* Al2SeSCl2 (Pm): PET-OMAD-S+D3(BJ) (machine-learned potential) highest zone-centre vibration of the computed cell 565.8 cm⁻¹, energy of mixing from AlSCl and AlSeCl in the P3m1 structure 2.326 meV/atom
* Cs2KRbPt2C4 (Cm): DFT-HSE06 (remark: doubtful: differences from other cells or methods may come from unequal k-meshes, smearings or other settings) highest zone-centre vibration of the computed cell 1893 cm⁻¹
* Bi2EuNa3S6 (C2/m): DFT-PBEsol (remark: doubtful: the cells may be in different spin or electronic states, so their differences needn't come from the stated change) highest zone-centre vibration of the computed cell 241.5 cm⁻¹
* Ag2ZnMgCs2Se4 (C222): PET-OMAD-S+D3(BJ) (machine-learned potential) highest zone-centre vibration of the computed cell 316.4 cm⁻¹
* CdIn2TeSSe2 (P1): DFT-PBEsol highest zone-centre vibration of the computed cell 291.0 cm⁻¹, energy of mixing from CdIn2S2Se2 and CdIn2Te2Se2 in the C2 structure 2.633 meV/atom, hole mass (harmonic mean over directions) 0.214 m_e
* Al2In2NP3 (Cm): PET-OMat-S (machine-learned potential) highest zone-centre vibration of the computed cell 464.0 cm⁻¹, energy of mixing from In4NP3 and Al4NP3 in the Cm structure 47.30 meV/atom
* GaAgCsFrF6 (F-43m): DFT-r2SCAN highest zone-centre vibration of the computed cell 507.0 cm⁻¹, energy of mixing from Fr2AgGaF6 and Cs2AgGaF6 in the Fm-3m structure 0.889 meV/atom
* wurtzite HgS (P63mc): DFT-r2SCAN highest zone-centre vibration of the computed cell 282.2 cm⁻¹
* WSe2 (R-3m): r²SCAN+rVV10 highest zone-centre vibration of the computed cell 271.0 cm⁻¹
* Cu2ZnGeTeSe3 (P1): DFT-PBEsol highest zone-centre vibration of the computed cell 244.4 cm⁻¹, energy of mixing from Cu2ZnGeTe4 and Cu2ZnGeSe4 in the I-4 structure 11.11 meV/atom
* In5As2PSO2 (Pmm2): MACE-MPA-0+D3(BJ) (machine-learned potential) highest zone-centre vibration of the computed cell 463.5 cm⁻¹
* AlIn3As4 (Pmm2): HISS highest zone-centre vibration of the computed cell 357.6 cm⁻¹
* LiGeAs (R3m): DFT-HSE06 highest zone-centre vibration of the computed cell 285.6 cm⁻¹
* Ti2Sr2Ba2Se7S (P1): DFT-r2SCAN highest zone-centre vibration of the computed cell 441.9 cm⁻¹, energy of mixing from BaSrTiS4 and BaSrTiSe4 in the P21/m structure -1.821 meV/atom
* RbKF4 (Cmmm): vdW-DF-cx highest zone-centre vibration of the computed cell 416.4 cm⁻¹
* Zr2TeSe6 (C2/m): MACE-MPA-0 (machine-learned potential) highest zone-centre vibration of the computed cell 225.6 cm⁻¹